Crystal & Symmetry & System & Functional & Result & observed \\
\hline
NaCoRhF6 & P312 & using the AgCoRhF6 cell parameters & PBEsol & threshold energy for strong absorption (10 per micrometer) 5.259 eV; optical reflectance for 589 nm light 6.245 %; real part of the complex refractive index at 589 nm 1.634; optical constant k at λ = 589 nm 0.183; real part of the complex refractive index at 193 nm 1.829; optical constant k at λ = 193 nm 0.905 & - \\
cubic PbTiO3 & Pm-3m & - & r²SCAN+rVV10 & threshold energy for strong absorption (10 per micrometer) 3.017 eV; optical reflectance for 589 nm light 24.95 %; real part of the complex refractive index at 589 nm 2.996; optical constant k at λ = 589 nm 0.002; real part of the complex refractive index at 193 nm 2.227; optical constant k at λ = 193 nm 1.636 & PbTiO3 (tetragonal, P4mm): refractive index = 2.75 (at 589 nm) \\
Cs6TaNbSe8 & P-43m & - & r2SCAN & threshold energy for strong absorption (10 per micrometer) 2.736 eV; optical reflectance for 589 nm light 16.32 %; real part of the complex refractive index at 589 nm 2.356; optical constant k at λ = 589 nm 0.000; real part of the complex refractive index at 193 nm 2.082; optical constant k at λ = 193 nm 1.224 & - \\
ThTeF2 & Pmmn & - & SCAN+rVV10 & threshold energy for strong absorption (10 per micrometer) 1.964 eV; optical reflectance for 589 nm light 28.75 %; real part of the complex refractive index at 589 nm 3.179; optical constant k at λ = 589 nm 0.618; real part of the complex refractive index at 193 nm 1.703; optical constant k at λ = 193 nm 1.768 & - \\
Sr2ZnPBi & Cmc2_1 & P = 4 GPa & HSE06 & threshold energy for strong absorption (10 per micrometer) 2.035 eV; optical reflectance for 589 nm light 35.24 %; real part of the complex refractive index at 589 nm 3.842; optical constant k at λ = 589 nm 0.536; real part of the complex refractive index at 193 nm 1.392; optical constant k at λ = 193 nm 1.994 & - \\
CuNCO & Pm & - & HSE06 & threshold energy for strong absorption (10 per micrometer) 2.642 eV; optical reflectance for 589 nm light 21.48 %; real part of the complex refractive index at 589 nm 2.727; optical constant k at λ = 589 nm 0.000; real part of the complex refractive index at 193 nm 2.038; optical constant k at λ = 193 nm 1.608 & - \\
CBrN & I4mm & at 2 GPa & r2SCAN & threshold energy for strong absorption (10 per micrometer) 6.174 eV; optical reflectance for 589 nm light 7.808 %; real part of the complex refractive index at 589 nm 1.776; optical constant k at λ = 589 nm 0.000; real part of the complex refractive index at 193 nm 3.243; optical constant k at λ = 193 nm 0.802 & - \\
CaMoO4 & P4/nbm & - & r2SCAN & threshold energy for strong absorption (10 per micrometer) 4.113 eV; optical reflectance for 589 nm light 15.21 %; real part of the complex refractive index at 589 nm 2.278; optical constant k at λ = 589 nm 0.000; real part of the complex refractive index at 193 nm 2.203 & CaMoO4 (powellite, tetragonal, I41/a): refractive index = 1.974 (at 589 nm) \\